Calculated properties

With LDA, we obtain for tetragonal HfCo2Ni2Ga3 in #115 a density of states within about 0.4 eV of the Fermi level of 0.686 states/eV per atom.
Calculations on the (100) surface plane of orthorhombic AgAlS2 in #33 (slab thickness = 16.4 Å) with LDA yield a theoretical band gap of 1.67 eV. In experiments on bulk AgAlS2 (chalcopyrite, I-42d), the band gap is 3.13 eV.
Calculations on the (100) surface plane of tetragonal BaCaTe4 in #125 (slab thickness = 13.8 Å) with PBEsol yield an electron affinity of 3.64 eV.
Calculations on the (010) surface plane of monoclinic NaLiZnSe2 in #12 (slab thickness = 8.1 Å) with HSE06 yield an ionization energy of 5.45 eV.
With LDA, we obtain for a sheet of monoclinic Ga2Se5 in #12 (N = 2 layers) a cleavage energy of 0.21 J/m2.
Calculations on the (101) surface plane of tetragonal La4PdZn in #124 (slab thickness = 4.7 Å) with r2SCAN yield a theoretical band gap of 0.00 eV.
With LDA, we obtain for the (110) surface plane of cubic TiNb2Mo in #225 (slab thickness = 6.8 Å) a theoretical band gap of 0.00 eV.
Calculations on a neutral Sr antisite on the Pt site (5-fold site) in tetragonal Sr2RuPt3Ge4 in #115 (30 atoms per supercell) with PBEsol yield a density of states within about 0.4 eV of the Fermi level of 0.407 states/eV per atom.
With AM05, we obtain for Bi replacing Te (site 5 of 5) in monoclinic MgHg4Te5 in #8 (sublattice concentration 1/15) (remark: doubtful: it includes the strain energy of another functional's geometry) a substitution energy of 1.40 eV.
Calculations on the (010) surface of CuInGa3 in P21/m (5.8 Å film) with HSEsol yield a density of states within about 0.2 eV of the Fermi level of 0.320 states/eV per atom.
With SOGGA, we obtain for orthorhombic NbVO5 in #31 (remark: doubtful: it includes the strain energy of another functional's geometry) an energy of formation of -2.46 eV/atom.
With B3PW91, we obtain for monoclinic MgVO2 in #12 a theoretical widest gap near the Fermi level of 3.158 eV, a theoretical gap between filled and empty levels of 3.158 eV and a largest spin moment on one atom of 2.540 μB.